Calculated properties

1. interstitial chlorine in amorphous gallium zinc oxide (Ga:Zn = 1:2), EF = E_CBM, μ = ½E(Cl₂): DD-PBE0 (remark: a learned potential made the glass; not checked against measurements) std. dev. of formation energy over sites, q = -1 0.31 eV
2. an O vacancy holding one H in amorphous In-Ti oxide (In:Ti = 5:1), Fermi level at the conduction band minimum, against ½O2 and ½H2: DD-PBE0 (remark: a learned potential made the glass; not checked against measurements; single trapped electrons weren't searched, and may be lower in hybrids) std. dev. of formation energy over sites, q = +1 0.32 eV
3. F on O's site in amorphous In-Ga-Zn oxide (In:Ga:Zn = 1:3:2), Fermi level at the conduction band minimum, against ½F2 and ½O2: r2SCAN (remark: a learned potential made the glass; not checked against measurements) std. dev. of formation energy over sites, q = +1 0.39 eV
4. interstitial hydrogen in amorphous indium tin zinc oxide (In:Sn:Zn = 3:1:2), EF = E_CBM, μ = ½E(H₂): HSE06 (remark: a learned potential made the glass; not checked against measurements) std. dev. of formation energy over sites, q = +1 0.17 eV, site-to-site spread (1σ) in the formation energy of the -1 state with only the hydride counted for the -1 state 0.23 eV